At the r2SCAN meta-GGA level, a MoTc$_{4}$Si$_{3}$(110) slab in Cmcm, #63 shows a work function of 4.92 eV. According to r2SCAN meta-GGA, MgMnPt in P4/nmm has an E$_{f}$ of -0.58 eV/atom. According to r2SCAN meta-GGA, Ba2HfNbO6 in Fm-3m has a modulus of elasticity in shear of 95 GPa and a Young's modulus of 241 GPa. According to r2SCAN meta-GGA, TiTa$_{6}$MnFe$_{8}$Sb$_{8}$ in F$\bar{4}$3m, #216 has a bulk modulus of 163 GPa. At the r2SCAN meta-GGA level, a Nb$_{6}$IrSi(120) slab in Pmna, #53 shows a surface energy γ of 2.55 J m-2. At the r2SCAN meta-GGA level, CsScSe2 in R-3m (temperature: 600, doping: 21) shows a conductivity mass for n-type doping of 10²¹ cm⁻³ at 600 K of 0.77 m₀, a Fermi surface complexity factor at an electron concentration of 10²¹ cm⁻³ and 600 K of 3.0, a (S²σ)_max for electron doping (CRTA, τ = 10 fs, T = 600 K) of 33.5 μW/(cm K²), a (S²σ)_max for electron doping along the highest-PF axis (CRTA, τ = 10 fs, T = 600 K) of 40.8 μW/(cm K²), a thermoelectric power factor (PF) anisotropy ratio, best/worst axis, with electron doping optimized for the best axis (T = 600 K) of 2.3 and a conductivity mass for p-type doping of 10²¹ cm⁻³ at 600 K of 1.05 m₀. At the r2SCAN, for the best-conducting or the mean polarisation level, Li$_{2}$PdSn in F$\bar{4}$3m, #216 (remark: above a zero of ε1 at 2.80 eV that is too damped to count) shows a lowest plasmon resonance energy (max-conductivity or avg. polarization) of 13.09 eV. At the r2SCAN meta-GGA level, ZnSi$_{2}$PN$_{5}$ in Cm, #8 shows a total magnetic moment per atom of 0.00 Bohr magnetons per atom. In experiments on CaMg(CO3)2 (R-3), the shear modulus is 45.72 GPa (trigonal, 298 K, Hill average of single-crystal stiffnesses, ultrasonic pulse) and the Young's modulus is 116.6 GPa (dolomite). According to r2SCAN meta-GGA, dolomite CaMg(CO3)2 in R-3 has a modulus of elasticity in shear of 48 GPa and a Young's modulus of 123 GPa. At the r2SCAN+rVV10 level, Te in R$\bar{3}$m, #166 shows a total magnetic moment per atom of 0.00 Bohr magnetons per atom. At the G0W0@r2SCAN (with r2SCAN's spin-orbit coupling added) level, Ba$_{3}$SiO$_{5}$ in I4/mcm, #140 shows a smallest direct bandgap in single-shot GW (G₀W₀) with spin–orbit effects of 5.74 eV and a calculated difference between the direct and fundamental band gaps (G0W0+SOC) of 0.03 eV. At the r2SCAN+U, with HSE06's ε∞ level, TaMoO$_{4}$ in I4$_{1}$md, #109 shows a static dielectric constant ε$_{0}$ of 26.8. According to r2SCAN meta-GGA, K$_{6}$NaCaSc(CN$_{2}$)$_{6}$ in P2/m, #10 has an average volume per atom of 15.3 Å³ per atom. At the r2SCAN+rVV10 level, IrSi$_{2}$ in P4/mmm, #123 shows a maximum local moment m$_{max}$ of 0.33 μ_B, a magnetisation μ$_{0M}$ of 0.12 T, an unsigned degree of spin polarisation at E$_{F}$ of 36 % and an energy of the lowest non-ferromagnetic order relative to the ferromagnetic state of 7.2 meV per magnetic atom. At the r2SCAN meta-GGA level, MgHfIr2 in Fm-3m shows a modulus of elasticity in shear of 108 GPa and a Young's modulus of 276 GPa. At the r2SCAN meta-GGA level, ErCoSi in Pnma, #62 shows a modulus of elasticity in shear of 68 GPa and a Young's modulus of 168 GPa. According to r2SCAN meta-GGA, the (100) surface of Be2SnSiP4 in I-4 has a surface energy γ of 1.13 J m-2. At the r2SCAN meta-GGA level, SrCaMgPd2 in Pnma shows a calculated band-gap energy of 0.00 eV. At the strained cells' stresses (r2SCAN) level, CaZn$_{2}$As$_{2}$ in P$\bar{3}$m1, #164 (temperature: 600, bands: hse06, carriers: electrons, doping: 19) shows an AMSET input longitudinal modulus of 120 GPa. According to r2SCAN+rVV10, CsCuAuNbTe$_{4}$ in Pna2$_{1}$, #33 has a bulk modulus of 22 GPa. According to r2SCAN meta-GGA, Ti$_{3}$Sn$_{11}$O$_{7}$ in P1, #1 has a bulk modulus of 53 GPa. At the r2SCAN+rVV10 level, a Cd$_{2}$GaSbS$_{2}$(100) slab in Cmc2$_{1}$, #36 shows a surface energy γ of 0.52 J m-2. At the r2SCAN+U level, VB$_{2}$O$_{4}$ in Cc, #9 shows an E$_{f}$ of -2.46 eV/atom. At the AMSET (on r2SCAN's bands) level, Sr$_{2}$Ga$_{2}$O$_{5}$ in Ima2, #46 (wavelength: 248, thickness: 2000, diameter: 80, bias: 5, gap: HSE06, bands: semilocal) shows a μ$_{n}$ (photodiode) of 86.2 cm2/V·s and a photodiode hole mobility μ$_{h}$ of 8.3 cm2/V·s. According to r2SCAN+rVV10, from the optical spectrum, In$_{2}$SnTa$_{2}$O$_{6}$ in Cmcm, #63 has a plasma frequency ω$_{p}$ of the free electrons of 4.69 eV. According to Boltzmann equation in r2SCAN+rVV10, Mg$_{2}$Sn$_{2}$As$_{3}$P in C2, #5 has a fractional contribution of intermode tunnelling to κ$_{ph}$ at T = 300 K from the phonon Boltzmann equation in r2SCAN of 0.54 %, a lattice thermal conductivity anisotropy κ$_{max}$/κ$_{min}$ at 300 K (dispersion-corrected r2SCAN) of 1.2, a lowest directional κ$_{L}$ at 300 K (r2SCAN+vdW) of 11.23 W/(m K), a mean relative phonon linewidth at 300 K (dispersion-corrected r2SCAN) of 0.9 % and a BTE-calculated mean phonon thermal conductivity κ$_{ph}$ at 300 K using the r²SCAN functional of 11.97 W/(m K). At the r2SCAN+U level, KPb$_{2}$MgZnV$_{3}$O$_{12}$ in I4$_{1}$/a, #88 shows an E$_{f}$ of -2.26 eV/atom. According to r2SCAN meta-GGA, Ti$_{2}$TaWN$_{4}$ in P$\bar{6}$m2, #187 (remark: the magnetic order is undecided) has a total magnetic moment per atom of 0.11 Bohr magnetons per atom. According to r2SCAN meta-GGA, Ba$_{2}$Ta$_{15}$O$_{32}$ in R$\bar{3}$, #148 has a total magnetic moment per atom of 0.00 Bohr magnetons per atom. At the HSE06 hybrid DFT level, ScSbO$_{4}$ in Cmmm, #65 shows a calculated minimum vertical gap between the valence and conduction bands of 3.46 eV. According to HSE06 hybrid DFT, CsInWO$_{4}$BrCl in Cmce, #64 has a total magnetic moment per atom of 0.00 Bohr magnetons per atom. At the r2SCAN meta-GGA level, Mg$_{2}$ZnSbAs in P3m1, #156 shows an average volume per atom of 22.2 Å³ per atom.